Compound	Symmetry	Case	Method	Remark	Result
aminated m-HfO<sub>2</sub>(001) (3.8 μ-NH<sub>2</sub> nm⁻², 3.8 μ-OH nm⁻²)	-	N atom (bonded to 2 C and Hf; one of 3 alike) of intact adsorbed Hf(NMe2)4, coverage 0.95 per nm²	HSE06 ΔSCF on r2SCAN+rVV10 geometries	not checked against measurements; the surface is metastable, as it has a lower form; at best metastable, as a reacted form is lower	N 1s BE shift from N attached to 2 C and one Hf in TDMAHf vapor -1.08 eV
adsorbate-free β-Si<sub>3</sub>N<sub>4</sub>(0001)	-	N atom (in C6H18N3Si; bonded to 2 C and Si) of reacted SiH(NMe2)3 (split into C6H18N3Si (on N and Si) and H (on N)), coverage 0.67 per nm²	r2SCAN ΔSCF on r2SCAN+rVV10 geometries	not checked against measurements; the surface is metastable, as it has a lower form; other products may be lower	N 1s binding energy shift with respect to N bound to 2 C and one Si in gaseous tris(dimethylamino)silane 0.10 eV; N 1s core-level shift in the initial-state approximation, referenced to N bonded to 2 C and Si in gaseous HSi(NMe2)3 1.38 eV; final-state component of the N 1s XPS shift relative to N with 2 C and Si neighbors in gaseous tris(dimethylamino)silane -1.28 eV
a-SiO<sub>2</sub> with OH coverage of 4.1 nm⁻²	-	N atom (in C8H20HfN2; bonded to 2 C and Hf; one of 2 alike) of the adsorbed product of the step O-H* + O-Hf(NEt2)3* → (O)2Hf(NEt2)2* + HNEt2 (earlier: Hf(NEt2)4 binds at O-H and loses NEt2 as HNEt2), coverage 0.69 per nm²	HSE06 ΔSCF on r2SCAN+rVV10 geometries	not checked against measurements; one small patch, and a learned potential made the glass; the surface is metastable, as it has a lower form; the product may have lower forms	core-level shift of N 1s, referenced to N bonded to 2 C and Hf in isolated gas-phase Hf(NEt2)4 0.17 eV
bare Si(100) p(2×2) surface with tilted dimers	-	N atom (in C4H10N; bonded to 2 C, and to Si of the surface) of reacted Ta(NtBu)(NEt2)3 (split into C12H29N3Ta (on Si) and C4H10N (on Si)), coverage 0.42 per nm²	r2SCAN ΔSCF on r2SCAN+rVV10 geometries	not checked against measurements; other products may be lower	N 1s XPS binding-energy shift relative to the N with 2 C neighbours and one Ta neighbour in gas-phase Ta(NtBu)(NEt2)3 -0.10 eV; initial-state part of the N 1s shift (relative to N bonded to 2 C and Ta in gaseous Ta(NtBu)(NEt2)3) 1.10 eV; final-state (screening) part of the N 1s shift (relative to N bonded to 2 C and Ta in gaseous Ta(NtBu)(NEt2)3) -1.20 eV
AlN	-	defect pair of a Si-for-Al substitution and a Ge-for-Al substitution, charge 0, atom: N with 3 Al at 1.87 to 1.88 Å and 1 Ge at 2.02 Å, 2.0 Å from the defect	HSE06 ΔSCF on r2SCAN geometries	such values missed their lab check	change in nitrogen 1s binding energy from its perfect-crystal value -0.14 eV
Si<sub>3</sub>N<sub>4</sub> on polar-face Al<sub>0.25</sub>Ga<sub>0.75</sub>N	-	N atom (bonded to 4 Si at 1.75 to 1.93 Å; 2.1 Å from the defect's centre; 4.2 Å into the amorphous Si3N4 from the interface at the N face (000-1) of Al0.25Ga0.75N) at an N vacancy (charge +1; 4.0 Å into the amorphous Si3N4 from the interface at the N face (000-1) of Al0.25Ga0.75N) in a stack	HSE06 ΔSCF	atoms' shifts narrowly missed their lab check; one small model of the interface	N 1s core-level shift relative to the same atom in the defect-free structure 1.95 eV
Al<sub>2</sub>O<sub>3</sub>/GaN(0001)	-	N atom (bonded to 3 Ga at 1.84 Å; 2.3 Å from the defect's centre; 6.4 Å into the GaN from the interface at the N face (000-1) of GaN) at a Ga vacancy (charge -3; 4.2 Å into the GaN from the interface at the N face (000-1) of GaN) in a stack	PBEsol ΔSCF on HSE06 geometries	atoms' shifts narrowly missed their lab check; one small model of the interface; the glass has partly ordered	N 1s core-level shift relative to the same atom in the defect-free structure -2.30 eV; initial-state term of ΔE<sub>B</sub>(N 1s) relative to the same atom in the defect-free model -2.34 eV; final-state contribution to the N 1s core-level shift relative to the same atom without the defect 0.04 eV
adsorbate-free (100) surface of Si<sub>0.5</sub>Ge<sub>0.5</sub> with p(2×2)-ordered tilted dimers	-	N atom (in C6H18N3Sn; bonded to 2 C and Sn; one of 2 alike) of reacted Sn(NMe2)4 (split into C6H18N3Sn (on Ge and Si) and C2H6N (on Si)), coverage 0.82 per nm²	PBEsol ΔSCF on r2SCAN+rVV10 geometries	not checked against measurements; one random arrangement of the alloy; other products may be lower	N 1s core-level shift (CLS) referenced to N with 2 C and one Sn as bonded neighbors in the isolated Sn(NMe2)4 molecule -0.35 eV
pristine GaN (10-10) facet	-	N atom (in C4H13N2Si; bonded to 2 C and Si, and to Ga of the surface) of reacted SiH(NMe2)3 (split into C4H13N2Si (on Ga and N) and C2H6N (on Ga)), coverage 1.01 per nm²	HSE06 ΔSCF on r2SCAN+rVV10 geometries	not checked against measurements; other products may be lower	N 1s binding energy shift with respect to N bound to 2 C and one Si in gaseous tris(dimethylamino)silane 0.82 eV
structurally distorted (100)-oriented cubic TaN with a bare surface	-	N atom (in C12H30N4W; bonded to 2 C and W) of reacted W(NtBu)2(NMe2)2 (split into C10H24N3W (on N and Ta) and C2H6N (on Ta)), coverage 0.65 per nm²	r2SCAN ΔSCF on r2SCAN+rVV10 geometries	not checked against measurements; the thin slab distorts; the surface is metastable, as it has a lower form; the slab is probably too thin, so it may be 0.4 eV off; other products may be lower; the hole is probably overscreened in this small cell	core-level N 1s binding-energy shift (relative to N bonded to 2 C and W in gaseous W(NtBu)2(NMe2)2, after adding the adsorbate-free surface's work function) -1.23 eV; final-state (screening) part of the N 1s shift (relative to N bonded to 2 C and W in gaseous W(NtBu)2(NMe2)2, after adding the adsorbate-free surface's work function) -1.79 eV
SiO2 on the polar faces of Al0.25Ga0.75N	-	N atom (bonded to 1 Al at 1.79 Å and 2 Ga at 1.84 to 1.85 Å; 0.0 Å from the defect's centre; 1.0 Å into the Al0.25Ga0.75N from the interface at the N face (000-1) of Al0.25Ga0.75N) at an N dangling bond (backed by two Ga and one Al) (charge -1; 1.0 Å into the Al0.25Ga0.75N from the interface at the N face (000-1) of Al0.25Ga0.75N) in a stack	PBEsol ΔSCF on HSE06 geometries	atoms' shifts narrowly missed their lab check; one small model of the interface	N 1s CLS vs. the mean BE in the defect-free Al<sub>0.25</sub>Ga<sub>0.75</sub>N interior -1.83 eV; N 1s ΔBE (initial-state part, ref. mean BE inside Al<sub>0.25</sub>Ga<sub>0.75</sub>N without the defect) -2.03 eV; screening part of ΔBE(N 1s) vs. avg. BE inside defect-free Al<sub>0.25</sub>Ga<sub>0.75</sub>N 0.20 eV
h-BN	#194	defect pair of antisite N on the B sublattice and a C-for-B substitution, at the measured lattice, charge -1, atom: N with 1 C at 1.28 Å and 1 B at 1.44 Å, 1.3 Å from the defect	HSE06 ΔSCF on r2SCAN geometries	such values missed their lab check	change in nitrogen 1s binding energy from its perfect-crystal value -2.22 eV
pristine TiN (100) facet	-	N atom (bonded to 2 C and Ta; N-C 1.44 to 1.46 Å, N-Ta 2.05 Å) of intact adsorbed Ta(NMe2)5, coverage 0.86 per nm²	RPBE ΔSCF on r2SCAN+rVV10 geometries	not checked against measurements; the hole is probably overscreened in this small cell	core-level N 1s binding-energy shift (relative to N bonded to 2 C and Ta in gaseous Ta(NMe2)5, a mean over 5 such atoms, after adding the adsorbate-free surface's work function) -1.59 eV